DFT results

Within r²SCAN, CaLaCu₂ in P6₃/mmc, No. 194 is found to have a La quadrupolar coupling constant C_Q (absolute value) of 10.0 MHz, a highest pure quadrupole resonance frequency of lanthanum of 2.15 MHz, a V_zz(Cu) of -0.36 ×10²¹ V/m², a Cu-site field-gradient asymmetry parameter of 0.00, a Cu quadrupolar coupling constant C_Q (absolute value) of 1.91 MHz and a highest pure quadrupole resonance frequency of copper of 0.957 MHz.
Ca₃Mg₅Ag in P6̄2m, No. 189 was studied in r²SCAN, where its absorption cross section per unit volume of a small sphere in water from 400 to 700 nm equals 30 μm²/μm³ and its absorption cross section per unit volume of a small sphere in water from 700 to 1350 nm equals 3.6 μm²/μm³.
Within r²SCAN, TlEuMo₂O₈ in Pbcn, No. 60 is found to have a VBM offset between the two spin channels of 0.02 eV and an absolute difference between majority- and minority-spin CBM energies of 3.29 eV.
Sr₃Au₂Sn₂ in C2/m, No. 12 was studied in r²SCAN (remark: metallic, and in good metals electrons carry most of the heat), where its ratio of bulk to shear moduli (K/G) equals 2.01, its longitudinal sound velocity v_L equals 3.20 km s⁻¹, its shear-wave speed c_s equals 1.75 km s⁻¹, its average sound velocity equals 1.95 km s⁻¹, its Debye characteristic temperature equals 185 K and its κ_min equals 0.38 W m-1 K-1.
Within r²SCAN, InTaSe2 in P-6m2 is found to have a Re(ε) at 633 nm of 7.0 and a dielectric loss factor ε″ at 633 nm wavelength of 6.9.
Within r2SCAN+rVV10, LaCrC in P4/nmm, No. 129 is found to have a shortest Cr–C bond length of 2.11 angstrom and a shortest La–C bond length of 2.78 angstrom.
Sn(PF₆)F in P1, No. 1 was studied in r2SCAN+SOC, where its bandgap (r2SCAN, SOC included) equals 5.40 eV.
Within r²SCAN, CaRhIrP₂ in C2/m, No. 12 is found to have a Ca-3d N(E_F) per eV per Ca atom of 0.28, a Rh-4d N(E_F) per eV per Rh atom of 0.46, an Ir-5d N(E_F) per eV per Ir atom of 0.36 and a P-3p N(E_F) per eV per P atom of 0.28.
Y6C2PS3 in C2/m was studied in r²SCAN (remark: metallic, and in good metals electrons carry most of the heat), where its ratio of bulk to shear moduli (K/G) equals 1.39, its longitudinal sound velocity v_L equals 6.53 km s⁻¹, its shear-wave speed c_s equals 3.96 km s⁻¹, its average sound velocity equals 4.37 km s⁻¹, its Debye characteristic temperature equals 479 K and its κ_min equals 1.1 W m-1 K-1.
La₃MgZn₂ in P4/mmm, No. 123 was studied in r²SCAN, where its formation enthalpy equals -0.3 eV per atom.
Within r2SCAN+rVV10, Cs₄H₂ClF in Imma, No. 74 is found to have an average volume per atom of 33 Å^3/atom.
U₄CoGa₁₂ in Im3̄m, No. 229 was studied in r²SCAN, where its largest sphere-integrated spin magnetic moment equals 2.28 μB.
Ag₆NbCl₁₂ in R3̄, No. 148 was studied in r2SCAN+rVV10, where its average net Bader charge per Ag atom equals 0.69 e, its average net Bader charge per Nb atom equals 2.39 e and its average net Bader charge per Cl atom equals -0.54 e.
Within r2SCAN shifted to the HSE06 gap+SOC, Ca₆N₃IF₂ in P3̄m1, No. 164 is found to have a calculated offset of the absorption onset above the band gap of 0.64 eV, a direct absorption onset at α = 10 μm⁻¹ of 3.55 eV, a direct contribution to the absorption coefficient at 589 nm of 0.00 per μm and an ideal PCE at 0.5 μm absorber thickness (direct transitions only) of 4.3 %.
Within r²SCAN, Ca₅CuIn₄ in P4/mmm, No. 123 is found to have a product of resistivity and electron mean free path along the least favourable axis of 16.3 ×10⁻¹⁶ Ω m².
Within r²SCAN, RhTi₂Te₄ in C2/m, No. 12 is found to have a Rh-4d N(E_F) per eV per Rh atom of 0.64, a Ti-3d N(E_F) per eV per Ti atom of 0.91, a Te-5s N(E_F) per eV per Te atom of 0.020 and a Te-5p N(E_F) per eV per Te atom of 0.16.
CoPd₅Cu₆ in Immm, No. 71 was studied in r²SCAN, where its average net Bader charge per Co atom equals 0.33 e, its average net Bader charge per Pd atom equals -0.30 e and its average net Bader charge per Cu atom equals 0.19 e.
Within r²SCAN, Mg4NiBi in Immm is found to have a number of 3d electrons per nickel atom in filled states of 9.1, an occupied Ni 3d band center relative to the Fermi level of -2.00 eV, a number of 6s electrons per bismuth atom in filled states of 1.9, an occupied Bi 6s band center relative to the Fermi level of -11.55 eV, a number of 6p electrons per bismuth atom in filled states of 4.7 and an occupied Bi 6p band center relative to the Fermi level of -3.22 eV.
Bi4SeS5 in C2/m was studied in r2SCAN+rVV10 shifted to the HSE06 gap, where its calculated offset of the absorption onset above the band gap equals 0.22 eV, its direct absorption onset at α = 10 μm⁻¹ equals 1.56 eV, its direct contribution to the absorption coefficient at 589 nm equals 42 per μm and its ideal PCE at 0.5 μm absorber thickness (direct transitions only) equals 26.8 %.
AuGa in Pnma, No. 62 was studied in r²SCAN, where its CIE 1976 lightness equals 89, its a* coordinate in CIELAB color space equals 0.00, its CIE 1976 b* coordinate equals 0.00 and its C*_ab equals 0.00.
CaTi₂O(PO₄)₂ in Pnma, No. 62 was studied in r2SCAN+U, where its V_zz(Ca) equals 1.26 ×10²¹ V/m², its Ca-site field-gradient asymmetry parameter equals 0.49, its Ca quadrupolar coupling constant C_Q (absolute value) equals 1.24 MHz and its highest pure quadrupole resonance frequency of calcium equals 0.260 MHz.
Co2ZnGa2 in P4/mbm was studied in r²SCAN, where its absorption cross section per unit volume of a small sphere in water from 400 to 700 nm equals 13 μm²/μm³ and its absorption cross section per unit volume of a small sphere in water from 700 to 1350 nm equals 6.3 μm²/μm³.
Within r²SCAN, SrAuScSe₃ in P2₁/m, No. 11 is found to have a 11 component of the elastic stiffness tensor in Voigt notation of 63.4 GPa, a 12 component of the elastic stiffness tensor in Voigt notation of 28.1 GPa, a 13 component of the elastic stiffness tensor in Voigt notation of 50.4 GPa, a 22 component of the elastic stiffness tensor in Voigt notation of 110 GPa, a 23 component of the elastic stiffness tensor in Voigt notation of 39.7 GPa and a 33 component of the elastic stiffness tensor in Voigt notation of 71.9 GPa.
SrCu₄As₂ in R3̄m, No. 166 was studied in r²SCAN, where its average net Bader charge per Sr atom equals 1.39 e, its average net Bader charge per Cu atom equals 0.12 e and its average net Bader charge per As atom equals -0.93 e.